{"formula": "Si–H bond breaking by F⁻ attack on Si(GeH3)3-H in water (cluster model for SiGe)", "case": "associative attack at 1 molar etchant, with 3 more water molecules included explicitly", "xc": "PBE0-D3(BJ)/SMD//B3LYP-D4", "remark": "this method missed its lab check", "Gibbs energy barrier at 25 °C (largest rise from the reactants or any minimum reached first) [kJ/mol]": 121.2, "log10 of the Eyring rate per bond in s⁻¹ (25 °C, 1 mol/L of etchant)": -8.4}
{"formula": "aqueous cleavage of the Si-N bond of Si(NH2)2(OH)-NHSiH3 (a cluster model of silicon nitride) by NH2OH (by its O)", "case": "extra explicit waters: 3, etchant: 1 M, mechanism: associative, path: alternative to the lowest found", "xc": "r2SCAN-D4/SMD//B3LYP-D4", "remark": "this method missed its lab check; ωB97M-V's Si-N barriers are far below those from measured etch rates", "Gibbs energy barrier at 25 °C (largest rise from the reactants or any minimum reached first) [kJ/mol]": 57.1}
{"formula": "reaction of Si(NHSiH3)F2-NHSiH3 (SiN cluster model) with liquid water to break the Si-N bond", "case": "pure water, 3 explicit water molecules added, via the associative pathway", "xc": "ωB97M-V/SMD//B3LYP-D4", "remark": "this method missed its lab check; ωB97M-V's Si-N barriers are far below those from measured etch rates", "Gibbs energy barrier at 25 °C (largest rise from the reactants or any minimum reached first) [kJ/mol]": 33.3, "log10 of the Eyring rate per bond in s⁻¹ (25 °C, in pure water)": 7.0}
{"formula": "aqueous cleavage of the Si-C bond of Si(OH)3-C2H5 (a cluster model of a low-k film, as made or after a plasma) by water", "case": "alternative direct route with no adduct rather than the lowest route found, in neat water with 3 additional explicit waters", "xc": "r2SCAN-D4/SMD//B3LYP-D4", "remark": "this method missed its lab check", "Gibbs energy barrier at 25 °C (largest rise from the reactants or any minimum reached first) [kJ/mol]": 184.4}
{"formula": "HF-facilitated water attack on cluster-modeled SiO2 (Si(OSiH3)2(OH)-OSiH3) with Si-O bond rupture in an aqueous medium", "case": "extra explicit waters: 3, etchant: 1 M, mechanism: associative, path: alternative to the lowest found", "xc": "LC-ωPBE-D3(BJ)/SMD//B3LYP-D4", "remark": "this method missed its lab check", "Gibbs energy barrier at 25 °C (largest rise from the reactants or any minimum reached first) [kJ/mol]": 86.2}
{"formula": "aqueous oxidation of the Si-Si bond of SiH-Si across the dimer of a nine-atom cage cut from Si(100) and capped with H (a cluster model of silicon) by HO2⁻", "case": "explicit solvation by 3 extra waters, 1 molar etchant, oxidation in more than one elementary step", "xc": "ωB97M-V/C-PCM//B3LYP-D4", "remark": "this method missed its lab check", "Gibbs energy barrier at 25 °C (largest rise from the reactants or any minimum reached first) [kJ/mol]": 39.8, "log10 of the Eyring rate per bond in s⁻¹ (25 °C, 1 mol/L of etchant)": 5.8}
{"formula": "the aqueous cleavage of the Si-O bond of Si(OH)3-OSiH3 (a cluster model of SiO2) by HF with HCl", "case": "3 further explicit waters, etchant at 1 mol/L, its parts already together, an alternative to the lowest path found, associative path", "xc": "LC-ωPBE-D3(BJ)/SMD//B3LYP-D4", "remark": "this method missed its lab check", "Gibbs energy barrier at 25 °C (largest rise from the reactants or any minimum reached first) [kJ/mol]": 64.8}
{"formula": "aqueous oxidation of the Ge-Ge bond of Ge(GeH3)(SiH3)(OH)-GeH3 (a cluster model of SiGe) by HO2⁻", "case": "3 additional explicit water molecules, 1 M etchant, stepwise oxidation, alternative to the lowest pathway found", "xc": "PBE0-D3(BJ)/SMD//B3LYP-D4", "remark": "this method missed its lab check; rough, as a constrained structure stands in for a saddle; ωB97M-V's barriers for Ge and SiGe are far above those from measured etch rates", "Gibbs energy barrier at 25 °C (largest rise from the reactants or any minimum reached first) [kJ/mol]": 73.2}
{"formula": "Si–O bond cleavage in SiH3–OSiH3 (HSQ cluster model) by HF in aqueous solution", "case": "associative attack at 1 molar etchant, with 3 more water molecules included explicitly", "xc": "r2SCAN-D4/SMD//B3LYP-D4", "remark": "this method missed its lab check", "Gibbs energy barrier at 25 °C (largest rise from the reactants or any minimum reached first) [kJ/mol]": 45.7, "log10 of the Eyring rate per bond in s⁻¹ (25 °C, 1 mol/L of etchant)": 4.8}
{"formula": "Si–C bond cleavage by aqueous NH2O⁻ in the low-k organosilicate cluster model Si(OSiH3)3-CH3", "case": "associative attack at 1 molar etchant, with 3 more water molecules included explicitly", "xc": "PBE0-D3(BJ)/SMD//B3LYP-D4", "remark": "this method missed its lab check; B3LYP-D4 and ωB97M-V disagree, so the saddle may be misplaced", "Gibbs energy barrier at 25 °C (largest rise from the reactants or any minimum reached first) [kJ/mol]": 130.6, "log10 of the Eyring rate per bond in s⁻¹ (25 °C, 1 mol/L of etchant)": -10.1}
{"formula": "Si–O bond cleavage in Si(OH)3-OSi(OH)3 (a cluster model of SiO2) by H2O2 in aqueous solution with the reagent's O–O bond left intact", "case": "associative attack at 1 molar etchant, with 3 more water molecules included explicitly", "xc": "r2SCAN-D4/SMD//B3LYP-D4", "remark": "this method missed its lab check", "Gibbs energy barrier at 25 °C (largest rise from the reactants or any minimum reached first) [kJ/mol]": 68.7, "log10 of the Eyring rate per bond in s⁻¹ (25 °C, 1 mol/L of etchant)": 0.8}
{"formula": "attack of NH3(aq) that breaks the Si–N bond of Si(OH)3-NHSiH3 (a cluster representing silicon nitride)", "case": "extra explicit waters: 3, etchant: 1 M, mechanism: associative, path: alternative to the lowest found", "xc": "PBE0-D3(BJ)/SMD//B3LYP-D4", "remark": "this method missed its lab check; ωB97M-V's Si-N barriers are far below those from measured etch rates", "Gibbs energy barrier at 25 °C (largest rise from the reactants or any minimum reached first) [kJ/mol]": 83.6}
{"formula": "the aqueous cleavage of the Ge-H bond of GeH2(GeH3)-H (a cluster model of germanium) by OH⁻", "case": "3 further explicit waters, etchant at 1 mol/L, an alternative to the lowest path found, direct path with no adduct", "xc": "ωB97M-V/C-PCM//B3LYP-D4", "remark": "this method missed its lab check; ωB97M-V's barriers for Ge and SiGe are far above those from measured etch rates", "Gibbs energy barrier at 25 °C (largest rise from the reactants or any minimum reached first) [kJ/mol]": 133.7}
{"formula": "aqueous cleavage of the Si-O bond of Si(CH3)3-OSi(OH)3 (a cluster model of a silylated oxide or low-k film) by water (helped by NH3)", "case": "1 M etchant, +3 explicit H2O, direct reaction, no adduct formed", "xc": "ωB97M-V/C-PCM//B3LYP-D4", "remark": "this method missed its lab check", "Gibbs energy barrier at 25 °C (largest rise from the reactants or any minimum reached first) [kJ/mol]": 100.9, "log10 of the Eyring rate per bond in s⁻¹ (25 °C, 1 mol/L of etchant)": -4.9}
{"formula": "aqueous cleavage of the Si-C bond of Si(OH)3-CH2NH2 (a cluster model of a low-k film, as made or after a plasma) by water", "case": "pure water, 3 explicit water molecules added, via the associative pathway", "xc": "DLPNO-CCSD(T)/CBS//B3LYP-D4 plus ωB97M-V/SMD solvation", "remark": "this method missed its lab check", "Gibbs energy barrier at 25 °C (largest rise from the reactants or any minimum reached first) [kJ/mol]": 104.7, "log10 of the Eyring rate per bond in s⁻¹ (25 °C, in pure water)": -5.6}
{"formula": "the aqueous cleavage of the Si-O bond of Si(OSi(OH)3)2(OH)-OSi(OH)3 (a cluster model of SiO2) by HF", "case": "3 further explicit waters, etchant at 1 mol/L, associative path", "xc": "ωB97M-V/SMD//B3LYP-D4", "remark": "this method missed its lab check", "Gibbs energy barrier at 25 °C (largest rise from the reactants or any minimum reached first) [kJ/mol]": 61.1, "log10 of the Eyring rate per bond in s⁻¹ (25 °C, 1 mol/L of etchant)": 2.1, "log10 of the second-order Eyring rate constant per bond in L mol⁻¹ s⁻¹ (25 °C, dilute limit)": 2.1}